Calculated properties

α-cristobalite-type SiO2(101) with 4.9 CH3/nm² attached to surface silicon atoms, surface C atom (bonded to 3 H, and to O of the adsorbate; 0.3 Å above the adsorbate-free surface's top heavy atom) beside reacted atomic O (turned into CH3O (with CH3 from the slab, on Si)), adsorption density 0.61 nm⁻² / HSE06 ΔSCF on r2SCAN+rVV10 geometries (remark: its lab check passed, but had no case like this; other products may be lower) / core-level C 1s binding energy (from the vacuum level of the adsorbate-free surface, calibrated to one measured line): 291.62 eV
hydroxylated α-Al2O3(0001), with 15.3 bridging OH per nm², B atom (bonded to 3 H, and to O of the surface) of intact adsorbed BH3, coverage 0.73 per nm² / PBEsol ΔSCF on r2SCAN+rVV10 geometries (remark: its lab check passed, but had no case like this) / core-level B 1s binding energy (from the vacuum level of the adsorbate-free surface, calibrated to one measured line): 193.46 eV
gaseous C2H4, 10 Pa in N2 diluent (100 Pa) / unimolecular rate theory on r2SCAN-D4//PBE0-D3(BJ) (remark: the same calculation in ωB97M-V missed its lab check on main-group rates; faster routes may be missing) / log10 of an upper bound on the total one-step unimolecular decomposition rate in s⁻¹ (100 °C): -45.9 / log10 of an upper bound on the total one-step unimolecular decomposition rate in s⁻¹ (200 °C): -33.1 / log10 of an upper bound on the total one-step unimolecular decomposition rate in s⁻¹ (300 °C): -24.9 / log10 of an upper bound on the total one-step unimolecular decomposition rate in s⁻¹ (400 °C): -19.1
antipolar HfO2 (orthorhombic, Pbca, No. 61) with site occupancies of 12.5% Ta (cation) and 6.25% N (anion), fully relaxed Hf28Ta4O60N4 supercell, one special quasi-random structure / HSE06 on r2SCAN+rVV10 geometries (remark: not checked against measurements) / energy relative to the polar Pca21 phase: -6.3 meV per formula unit
gas-phase dissociative ionization e⁻ + B(OEt)2 → B(OEt) + OEt⁺ (rearranged) + 2 e⁻ / CCSD(T)//ωB97X-D3(BJ) (remark: not checked against measurements) / thermochemical threshold energy at 0 K: 9.86 eV
reactant complex of the gas-phase reaction Al(CH3CH(CH3)O)(CH3)2 + Si(OOH)(OSiH3)3 → Al(OOSi(OSiH3)3)(CH3CH(CH3)O)(CH3) + CH4, singlet; second reactant: a molecular model of a hydroperoxide; surface modeled: silica / r2SCAN-D4//ωB97X-D3(BJ) (remark: not checked against measurements) / enthalpy at 298 K relative to the separated reactants: -94.5 kJ/mol
Ga dangling-bond centre with two As and one O neighbours near the interface of Al2O3 and cation-terminated In0.5Ga0.5As(001), 0.5 Å into the In0.5Ga0.5As from interface 2, the lower cation-terminated (001) face of In0.5Ga0.5As against Al2O3, total charge 0, reaction: Ga-H + H′2 → Ga-H′ + HH′ / RPBE + transition-state theory with a kT/h prefactor (remark: one path at one site in one model; not checked against measurements) / log10 of the zero-point-corrected reverse rate per second (at 125 °C): 5.5 / log10 of the zero-point-corrected reverse rate per second (at 400 °C): 8.8
the reaction 2 Al(CH3CH(CH2)CH3)3(g) + RhCp(CO)2(g) → RhAl(s) + AlCp(g) + 6 CH3C(CH2)CH3(g) + 2 CO(g) + 3 H2(g) / RPBE//rev-vdW-DF2 (remark: this method missed its lab check, putting depositions too far uphill) / electronic reaction energy: 2.70 eV / reaction free energy with each gas at 1 bar (200 °C): -4.51 eV / reaction free energy with each gas at 1 bar (300 °C): -5.81 eV / reaction free energy with each gas at 1 bar (400 °C): -7.10 eV
cation-deficient wurtzite AlN with 2.08% of cation sites vacant to compensate Zr on 6.25% of cation sites, (0001) film, 0% biaxial strain, one Al44Zr3N48 SQS, single-domain / DFT-LDA (remark: not checked against measurements) / piezoelectric constant e33: 2.24 C/m² / piezoelectric constant e31: -0.68 C/m² / piezoelectric constant e15: -0.32 C/m² / piezoelectric constant e31,f of a clamped film: -1.54 C/m²
wurtzite GaN (space group P63mc), Ga on N's site, charge 0, spin 1, about C3v symmetry, nucleus: Ga with 3 N at 1.96 to 1.97 Å and 1 Ga at 2.22 Å, 2.22 Å from the atom with the most spin / DD-PBE0 on HSE06 geometries (remark: the isotropic part lacks core polarization) / isotropic ⁶⁹Ga hyperfine coupling a: -74.2 MHz / axial ⁶⁹Ga hyperfine coupling b (A∥ = a + 2b): -1.17 MHz
gaseous GeCl2(OH)2, name: dichlorodihydroxygermane / binary-encounter-Bethe (BEB) theory on Hartree-Fock orbitals with an ωB97M-V threshold (remark: not checked against measurements) / total electron-impact ionization cross section at 100 eV: 11.3 Å² / total electron-impact ionization cross section at 200 eV: 9.23 Å² / total electron-impact ionization cross section at 500 eV: 5.51 Å² / total electron-impact ionization cross section at 1000 eV: 3.36 Å²
H2O + F → HF + OH reaction with all species adsorbed on Cu(111) / harmonic transition-state theory on optB88-vdW//rev-vdW-DF2 (remark: the same calculation in rev-vdW-DF2 missed its lab check on barriers) / log10 of the backward rate constant in s⁻¹ (300 °C, per site at unit coverages): 12.5
AlH2Cl adsorbed on Al-terminated RuAl(100) / optB88-vdW//rev-vdW-DF2 (remark: the same calculation in rev-vdW-DF2 missed its lab check) / adsorption energy (negative if bound): -2.41 eV / formation energy (against Al(s), HCl(g) and H2(g)): -2.80 eV
Au (space group Fm-3m), Ta on Au's site / r2SCAN meta-GGA (remark: the same calculation in PBEsol missed its lab check) / isotropic principal value of the elastic dipole (positive if it expands the crystal): 0.3 eV
diamond cubic elemental silicon (space group Fd-3m), hydrogen substitutional / DD-RSH-CAM (remark: unreliable, as a larger cell changes the relaxation energy greatly; this method missed its lab check on levels) / relaxation energy (hole capture at charge -1): 0.31 eV / mean phonon energy (hole capture at charge -1): 39 meV
surface-hydroxylated m-HfO2(-111) (2.3 OH_t and 2.3 OH_br per nm²), surface O atom (bonded to 2 H and Hf; donating an H bond to O; 0.1 Å above the adsorbate-free surface's top heavy atom) beside intact adsorbed AlEt3, adsorption density 0.76 nm⁻² / r2SCAN ΔSCF on r2SCAN+rVV10 geometries (remark: its lab check passed, but had no case like this; a bond of the surface opens) / core-level O 1s binding energy (from the vacuum level of the adsorbate-free surface, calibrated to one measured line): 538.60 eV / core-level O 1s binding-energy shift (relative to the substrate's own line): 3.40 eV / initial-state part of the O 1s shift (relative to the substrate's own line): 1.69 eV / final-state (screening) part of the O 1s shift (relative to the substrate's own line): 1.71 eV
CNC(CH3)NC + O → CNC(CH2)NC + OH reaction with all species adsorbed on Co(0001) / rev-vdW-DF2 (remark: not checked against measurements) / reaction energy (each species adsorbed separately): 0.92 eV
low-density amorphous structure of InGaZnO4 at 5.24 grams per cubic centimetre, O atom (bonded to 3 In; to 3 In and 1 Zn without the defect; 1.99 Å from the defect) at interstitial H (charge -1; as a hydroxyl; nearest metals Zn at 2.5 Å, Ga at 2.5 Å, In at 2.6 Å, In at 2.7 Å and Zn at 3.0 Å) / HSE06 on r2SCAN geometries (remark: such values missed their lab check; a learned potential made the glass; metals trap two of the electrons, and in HSE06 such forms are almost never as stable as charge +1; includes a lasting rearrangement of the glass) / quadrupole coupling C_Q of ¹⁷O: 3.13 MHz
β-Si3N4(0001) with 6.0 OH and 6.0 NH per nm², reaction EtOH → OEt* + H* (by O-H scission, opening one of the surface's Si-N bonds; EtOH = ethanol), 1.50 nm² cell / ωB97M-V//r2SCAN+rVV10 (remark: not checked against measurements; the slab has a lower form) / reaction energy (from the separated reactants to the adsorbed products): 0.33 eV
zinc-blende Si0.5Ge0.5, defect pair of silicon-site phosphorus and a silicon monovacancy, an ordered alloy, charge 0, spin 1/2, about C1 symmetry, nucleus: Si with 4 Ge at 2.40 to 2.49 Å, 5.81 Å from the atom with the most spin / PBEsol on HSE06 geometries (remark: the ground state is unsure) / net spin on the atom (in its Voronoi cell): 0.034 electrons
reaction CoCp(CO)2* → Co(CO)2* + (Cp)* on Si-terminated CoSi2(111) / harmonic transition-state theory on RPBE//rev-vdW-DF2 (remark: DFT didn't follow the whole path) / log10 of the forward rate constant in s⁻¹ (200 °C): 5.4 / log10 of the forward rate constant in s⁻¹ (300 °C): 6.7 / log10 of the forward rate constant in s⁻¹ (400 °C): 7.7 / log10 of the backward rate constant in s⁻¹ (300 °C, per site at unit coverages): -1.0 / log10 of the reaction probability per collision from the gas (300 °C): -12.6
molybdenum cluster containing 4 atoms, supported on ruthenium(0001), lowest total energy among the structures sampled, no cluster-surface reaction / r2SCAN+rVV10 (remark: this method missed its lab check) / binding energy per atom against isolated adatoms (positive if bound): -0.01 eV / energy to detach one atom as an isolated adatom: 0.02 eV / energy per atom relative to the bulk metal: 0.95 eV / binding energy per atom against free atoms (positive if bound): 5.04 eV / energy to split into adsorbed clusters of 2 and 2 atoms: 0.38 eV
β-gallium sesquioxide, defect pair of oxygen-site carbon and oxygen-site nitrogen, charge +3, at a 3-fold site of O, C1 symmetry, local vibrational mode: the highest of 2, shared by the defect's C and N / r2SCAN meta-GGA (remark: its lab check passed, but had no case like this; the structure may be metastable in r2SCAN) / harmonic wavenumber: 1493 cm-1 / harmonic wavenumber (¹⁵N in place of ¹⁴N at the defect's N): 1472 cm-1 / harmonic wavenumber (¹³C in place of ¹²C at the defect's C): 1461 cm-1
interstitial H in amorphous In-Sn oxide (In:Sn = 9:1), charge -1, with H bonded to In at 1.79 Å, In at 1.98 Å, and 2.46 Å from the nearest O / r2SCAN meta-GGA (remark: a learned potential made the glass; this method's wavenumbers just missed their lab check) / highest harmonic wavenumber of H: 1718 cm-1 / Bader charge of H: -0.44 e